Calculated properties

| Compound | Symmetry | Functional | Result |
|---|---|---|---|
| calcium copper selenide CaCu2Se2 | P-3m1, No. 164 | HISS+SOC | theoretical bandgap 2.27 eV |
| Ti-W-Pd compound Ti3WPd2 | Cmmm, No. 65 | HSE | wavenumber of the lowest-lying optical phonon at the Brillouin zone centre (negative if imaginary) 84.14 cm^-1 |
| TiNH | F-43m, No. 216 | r²SCAN | formation energy per atom -0.99 eV per atom |
| Ni-Ag-Cu compound NiAgCu2 | P2/m, No. 10 | BLYP | atomic volume 14.1 Å³ per atom |